Co₃Mo₂Si₄(100) surface (Imm2), 7.7 Å film; r2SCAN; ⟨dNN⟩: 2.289 Å; slab thickness between the outermost nuclei: 5.900 Å; shortest nearest-neighbor distance: 2.207 Å
1T-ZrS₂ (P3̄m1); r2SCAN+D3(BJ); elastic stiffness constant C44: 10.01 GPa; Poisson's ratio from the Hill-averaged bulk and shear moduli: 0.221
CoIr₄(110) surface (I4/m), 12.6 Å film; SevenNet-l3i5 (machine-learned potential); E_surf: 3.19 J m-2
URb₂O₄ (I4/mmm), neutral vacant rubidium site (VRb), 35-atom cell; TM (remark: doubtful: the moment doesn't fit the electron count, so bands are partly filled on this k-mesh); net spin magnetisation per cell: 0.633 μB; maximum spin magnetic moment on a single atom: 0.029 μB